| formula | symmetry | case | functional | remark | result |
|---|---|---|---|---|---|
| AgMg2GaTe4 | I-42m | - | HSE06 | - | computed band gap 2.15 eV |
| tetragonal Ru₄MnHf₅ | P4/mmm, no. 123 | - | r²SCAN | the magnetic order is undecided | largest atomic moment 0.21 μB; magnetisation 0.01 T; size of the spin polarisation at Fermi level 32 %; lead of parallel spins over the best other order 0.0 meV per magnetic atom |
| tetragonal CuNi₆Cr | P4/mmm, no. 123 | (113) surface | r²SCAN | - | work function 4.69 eV |
| hexagonal SnHf₃N₂ | P6₃/mmc, no. 194 | (101̄0) surface | RPBE | - | adsorption energy of N by RPBE -0.84 eV |
| Ti2TaAlC2 | P63/mmc | (10-11) surface | r²SCAN | - | surface energy 2.33 J/m² |
| Li3SbS4 | Pmn21 | - | HSE06 | - | computed band gap 3.36 eV |
| orthorhombic Ir₂Mn | Cmmm, no. 65 | (511) surface | r²SCAN | - | surface energy 2.62 J/m² |
| CuIn3P2S2 | P-4m2 | (001) surface | r²SCAN | - | ionization potential 6.29 eV |